Calculations on Y3IrIn3Ge2 (P-62m) with r2SCAN yield a field gradient Vzz (Y) of 2.80 ×10²¹ V/m², a field gradient's asymmetry (Y) of 0.87, a field gradient Vzz (In) of -16.6 ×10²¹ V/m², a field gradient's asymmetry (In) of 0.35, a quadrupole coupling size (In) of 310 MHz and a highest NQR line (In) of 51.2 MHz.

Calculations on Al₂GeO₄(OH)₂ (C2/c, No. 15) with r2SCAN yield a field gradient Vzz (Al) of 0.87 ×10²¹ V/m², a field gradient's asymmetry (Al) of 0.71, a quadrupole coupling size (Al) of 3.08 MHz, a highest NQR line (Al) of 0.855 MHz, a field gradient Vzz (Ge) of 5.15 ×10²¹ V/m² and a field gradient's asymmetry (Ge) of 0.24.

With r²SCAN+rVV10, we obtain for Ag₂PbOsCl₈ (P2/m, No. 10) a field gradient Vzz (Ag) of 4.50 ×10²¹ V/m², a field gradient's asymmetry (Ag) of 0.69, a field gradient Vzz (Pb) of 24.9 ×10²¹ V/m² and a field gradient's asymmetry (Pb) of 0.03.

Calculations on Ba₂AsTe₄ (P2₁/m, No. 11) with r²SCAN+rVV10 yield a field gradient Vzz (As) of 10.7 ×10²¹ V/m², a field gradient's asymmetry (As) of 0.75, a quadrupole coupling size (As) of 80.4 MHz and a highest NQR line (As) of 43.8 MHz.

Calculations on Hf₂Rh₄Pt₂B (I4/mmm, No. 139) with r2SCAN yield a field gradient Vzz (B) of 0.16 ×10²¹ V/m², a field gradient's asymmetry (B) of 0.00, a quadrupole coupling size (B) of 0.152 MHz and a highest NQR line (B) of 0.076 MHz.

With r2SCAN, we obtain for PtZnSn (Pnma) a field gradient Vzz (Zn) of 2.57 ×10²¹ V/m², a field gradient's asymmetry (Zn) of 0.03, a quadrupole coupling size (Zn) of 7.59 MHz, a highest NQR line (Zn) of 2.28 MHz, a field gradient Vzz (Sn) of -4.63 ×10²¹ V/m² and a field gradient's asymmetry (Sn) of 0.31.

Calculations on CoCrWO₆ (P4₂nm, No. 102) with r²SCAN+U yield a field gradient Vzz (Co) of 1.69 ×10²¹ V/m², a field gradient's asymmetry (Co) of 0.49, a quadrupole coupling size (Co) of 17.1 MHz, a highest NQR line (Co) of 3.58 MHz, a field gradient Vzz (Cr) of -0.42 ×10²¹ V/m² and a field gradient's asymmetry (Cr) of 0.83.

With r²SCAN+rVV10, we obtain for Cs₅IBr₄ (Immm, No. 71) a field gradient Vzz (I) of 2.40 ×10²¹ V/m², a field gradient's asymmetry (I) of 0.97, a quadrupole coupling size (I) of 39.9 MHz and a highest NQR line (I) of 10.6 MHz.

With r2SCAN, we obtain for Ba₂Mg₄AgGe₃ (P4̄m2, No. 115) a field gradient Vzz (Ba) of -4.07 ×10²¹ V/m², a field gradient's asymmetry (Ba) of 0.87, a quadrupole coupling size (Ba) of 23.3 MHz, a highest NQR line (Ba) of 13.0 MHz, a field gradient Vzz (Ag) of 12.7 ×10²¹ V/m² and a field gradient's asymmetry (Ag) of 0.00.

Calculations on LiPbRhF6 (P-31c) with r2SCAN yield a field gradient Vzz (Li) of -0.02 ×10²¹ V/m², a field gradient's asymmetry (Li) of 0.00, a quadrupole coupling size (Li) of 0.019 MHz, a highest NQR line (Li) of 0.010 MHz, a field gradient Vzz (Pb) of -10.1 ×10²¹ V/m² and a field gradient's asymmetry (Pb) of 0.00.

Calculations on Li₂BaI₄ (I4̄2d, No. 122) with r²SCAN+rVV10 yield a field gradient Vzz (Li) of -0.055 ×10²¹ V/m², a field gradient's asymmetry (Li) of 0.80, a quadrupole coupling size (Li) of 0.053 MHz, a highest NQR line (Li) of 0.029 MHz, a field gradient Vzz (Ba) of 5.63 ×10²¹ V/m² and a field gradient's asymmetry (Ba) of 0.00.

Calculations on Na₂Cd₃(P₂O₇)₂ (P1̄, No. 2) with r2SCAN yield a field gradient Vzz (Na) of -1.26 ×10²¹ V/m², a field gradient's asymmetry (Na) of 0.58, a quadrupole coupling size (Na) of 3.17 MHz and a highest NQR line (Na) of 1.67 MHz.

Calculations on Mg₄Ag₁₅Al (P4/mmm, No. 123) with r2SCAN yield a field gradient Vzz (Al) of -0.37 ×10²¹ V/m², a field gradient's asymmetry (Al) of 0.00, a quadrupole coupling size (Al) of 1.30 MHz and a highest NQR line (Al) of 0.390 MHz.

Calculations on Y₃NiIn₅ (P6̄2m, No. 189) with r2SCAN yield a field gradient Vzz (Y) of -3.10 ×10²¹ V/m², a field gradient's asymmetry (Y) of 0.27, a field gradient Vzz (Ni) of 2.56 ×10²¹ V/m², a field gradient's asymmetry (Ni) of 0.00, a quadrupole coupling size (Ni) of 10.0 MHz and a highest NQR line (Ni) of 5.01 MHz.

Calculations on Fe₃Ru (P4/mmm, No. 123) with r2SCAN yield a field gradient Vzz (Ru) of -4.62 ×10²¹ V/m², a field gradient's asymmetry (Ru) of 0.00, a quadrupole coupling size (Ru) of 51.4 MHz and a highest NQR line (Ru) of 15.4 MHz.

With r2SCAN, we obtain for VMn3Ir12 (P4/mmm) a field gradient Vzz (V) of -0.14 ×10²¹ V/m², a field gradient's asymmetry (V) of 0.00, a quadrupole coupling size (V) of 0.180 MHz and a highest NQR line (V) of 0.038 MHz.

With r2SCAN, we obtain for Ni₂InAl (P6₃/mmc, No. 194) a field gradient Vzz (Ni) of -1.65 ×10²¹ V/m², a field gradient's asymmetry (Ni) of 0.00, a quadrupole coupling size (Ni) of 6.47 MHz, a highest NQR line (Ni) of 3.23 MHz, a field gradient Vzz (In) of -7.16 ×10²¹ V/m² and a field gradient's asymmetry (In) of 0.00.

With r2SCAN, we obtain for Sr₂PtAgSn₂ (Pmc2₁, No. 26) a field gradient Vzz (Ag) of 5.42 ×10²¹ V/m² and a field gradient's asymmetry (Ag) of 0.15.

Calculations on ScPtGa₄ (Cmcm, No. 63) with r2SCAN yield a field gradient Vzz (Sc) of 3.43 ×10²¹ V/m², a field gradient's asymmetry (Sc) of 0.64, a quadrupole coupling size (Sc) of 18.3 MHz and a highest NQR line (Sc) of 3.74 MHz.

With r²SCAN+rVV10, we obtain for CaAgBi (P6₃/mmc, No. 194) a field gradient Vzz (Ca) of 0.29 ×10²¹ V/m², a field gradient's asymmetry (Ca) of 0.00, a quadrupole coupling size (Ca) of 0.287 MHz, a highest NQR line (Ca) of 0.062 MHz, a field gradient Vzz (Ag) of 11.0 ×10²¹ V/m² and a field gradient's asymmetry (Ag) of 0.00.

With r2SCAN, we obtain for cementite-type Pd₃Si a field gradient Vzz (Si) of 0.89 ×10²¹ V/m² and a field gradient's asymmetry (Si) of 0.64.

With r2SCAN, we obtain for TiIr₆Al₅ (Immm, No. 71) a field gradient Vzz (Ti) of -0.28 ×10²¹ V/m², a field gradient's asymmetry (Ti) of 0.98, a quadrupole coupling size (Ti) of 1.69 MHz and a highest NQR line (Ti) of 0.325 MHz.

Calculations on La4InGe2 (I-42d) with r2SCAN yield a field gradient Vzz (La) of -9.35 ×10²¹ V/m², a field gradient's asymmetry (La) of 0.42, a quadrupole coupling size (La) of 46.6 MHz, a highest NQR line (La) of 9.80 MHz, a field gradient Vzz (In) of -2.90 ×10²¹ V/m² and a field gradient's asymmetry (In) of 0.00.

With r2SCAN, we obtain for CaYAu₄Zn₂ (P4/mmm, No. 123) a field gradient Vzz (Ca) of 0.25 ×10²¹ V/m², a field gradient's asymmetry (Ca) of 0.00, a quadrupole coupling size (Ca) of 0.244 MHz, a highest NQR line (Ca) of 0.052 MHz, a field gradient Vzz (Y) of -0.96 ×10²¹ V/m² and a field gradient's asymmetry (Y) of 0.00.